formula & space group & case & method & remark & result \\
\hline
β-cobalt metal(110) & - & d$_{slab}$ = 7.4 Å & PBEsol & - & density of states within about 0.2 eV of the Fermi level 1.071 states/eV per atom; spin polarisation near the Fermi level -70.58 %; largest spin moment on one atom 1.879 μB \\
hcp copper(0001) & - & d$_{slab}$ = 16.6 Å & SCAN & - & density of states within about 0.2 eV of the Fermi level 0.321 states/eV per atom \\
CeNi2Ge2 & I4/mmm & - & PBEsol & doubtful & density of states within about 0.2 eV of the Fermi level 1.482 states/eV per atom \\
C40 HfSn$_2$(0001) & - & d$_{slab}$ = 5.1 Å & PBE & - & density of states within about 0.2 eV of the Fermi level 0.896 states/eV per atom \\